First-principles data

- B₃H₁₂N₃ [Pbcm, orthorhombic]: r2SCAN+rVV10 formation enthalpy -0.42 eV atom⁻¹
- CuGeHf [I4/mmm, tetragonal]: DFT-r2SCAN formation enthalpy -0.55 eV atom⁻¹
- Li₃Ni₃Sn₂ [R3m, rhombohedral]: DFT-r2SCAN formation enthalpy -0.28 eV atom⁻¹
- Mn₂S₆Ta₉ [P6̄2m, hexagonal]: DFT-r2SCAN formation enthalpy -0.76 eV atom⁻¹